Formula & Space group & Case & Method & Remark & WF [eV] \\
\hline
Ni4Cr & I4/m, no. 87 & (1 1 0) surface, 3.9-Å-thick slab & r²SCAN & - & 4.6 \\
IrBa3O7 & P4/mbm, no. 127 & (1 0 0) surface, 3.9-Å-thick slab & r²SCAN & - & 4.6 \\
AlMo & Fd-3m, no. 227 & (0 0 1) surface, 7.7-Å-thick slab & GGA-PBEsol & - & 4.2 \\
HfSc2Mg & R-3m, no. 166 & (10-10) surface, 3.7-Å-thick slab & r²SCAN & doubtful: a label or description may not fit the structure that was computed & 3.5 \\
BiHfMg & - & (100)-cut slab, approximately 11 Å in thickness, {110}-oriented in the parent tetragonal frame, aluminum in place of the outermost magnesium & HISS & - & 4.3 \\
CaPtGe & Imm2 & (100) surface, 10.8 Å film & r²SCAN & - & 3.6 \\
Ti2Hf2Se5Te3 & Pm, no. 6 & two-dimensional crystal, 1L & rVV10 & - & 5.1 \\
Ag7Pd5 & C2/m, no. 12 & (1 0 0) surface, 19.3-Å-thick slab & optPBE-vdW & - & 5.0 \\
scandium monogermanide & Pnma, no. 62 & (0 0 1) surface, 5.4-Å-thick slab & HSE & - & 3.6 \\
ZnHf2C & Cmcm, no. 63 & (0 0 1) surface, 8.9-Å-thick slab & r²SCAN+SOC & - & 4.0 \\
Al3Mn4 & - & (001)-cut slab, film thickness ~10 Å, {100}-oriented with respect to the parent cubic axes & GGA-PBEsol & - & 3.7 \\
Ga5RhZr3 & P-62m, no. 189 & (10-10) surface, 5.7-Å-thick slab & HSE & - & 3.9 \\
GaVO2 & R-3m, no. 166 & (11-20) surface, 5.5-Å-thick slab & HSE & - & 4.2 \\
Cu2Pt3Mo & P4/mmm, no. 123 & (1 0 1) surface, 10.7-Å-thick slab & HISS & - & 5.1 \\
La2NTe & P4/nmm, no. 129 & (1 0 0) surface, 9.4-Å-thick slab & r²SCAN & - & 2.4 \\
Al12Ni & Im-3, no. 204 & (0 0 1) surface, 11.2-Å-thick slab & r²SCAN+rVV10 & - & 4.2 \\
CaAg4P2 & P42/mnm & (001) surface, 10.2 Å film & HSE & - & 4.6 \\
NbW2 & P-3m1 & (10-10) surface, 7.8 Å film & rev-vdW-DF2 & - & 4.5 \\
Ga3Zr5 & - & (101)-cut slab, thickness ~7 Å, Si replacing the outermost Ga atoms & HSE12s & - & 3.6 \\
La2AsSe & P4/mmm, no. 123 & (1 1 0) surface, 9.1-Å-thick slab & r²SCAN & doubtful & 2.7 \\
Zn3NiY & P21/m, no. 11 & (0 0 1) surface, 13.0-Å-thick slab & vdW-DF & - & 2.7 \\
Ag2PdSc3 & P4/mmm, no. 123 & (1 1 0) surface, 9.4-Å-thick slab & GGA-PBEsol & - & 3.6 \\
CoZr3Ge2 & Pnma, no. 62 & (0 0 1) surface, 5.2-Å-thick slab & r²SCAN & - & 3.9 \\
NbZr3C2N2 & P-6m2, no. 187 & (11-20) surface, 6.3-Å-thick slab & r²SCAN & - & 3.5 \\
Mg2PdAu8 & C2/m & (001) surface, 12.4 Å film & HSE & - & 4.7 \\
BiCuBaAs & P4/nmm, no. 129 & (1 0 0) surface, 10.9-Å-thick slab & GGA-PBEsol & - & 3.8 \\
Ga2CuPdBa & P4/nmm, no. 129 & (1 1 0) surface, 10.9-Å-thick slab & r²SCAN & - & 3.2 \\
VPt3 & P63/mmc & (0001) surface, 8.9 Å film & TM & - & 5.3 \\
Nb2HfN & P4/nmm, no. 129 & (1 0 1) surface, 9.3-Å-thick slab & optB88-vdW & - & 4.1 \\
AuPd8Fe2 & - & (001)-cut slab, with a thickness of about 12 Å, orientation given in the ordered crystal's own axes & WC & - & 4.5 \\
Hf4S4Te3Se & - & two-dimensional crystal & GGA-PBEsol & - & 4.9 \\
Zn3Ni2IrLa3 & - & (10-10)-cut slab, with a thickness of about 12 Å, orientation given in the ordered crystal's own axes & GGA-PBEsol & - & 2.7 \\